First-principles data

r²SCAN+rVV10 gives η-manganese(II) nitride (I4/mmm) (partner: GaN(10-10)) a work of adhesion Wad on GaN(101̄0) (r2SCAN+rVV10) of 1.76 J m⁻² and a γ_int with GaN(101̄0) (r2SCAN+rVV10) of 1.82 J m⁻².

r²SCAN+rVV10 predicts that HfB (hafnium monoboride) (Cmcm) (partner: GaN(10-10)) has a work of adhesion Wad on GaN(101̄0) (r2SCAN+rVV10) of 2.66 J m⁻², a wetting ratio Wad/2γ with GaN(101̄0) (r²SCAN+rVV10) of 0.61 and a γ_int with GaN(101̄0) (r2SCAN+rVV10) of 1.60 J m⁻².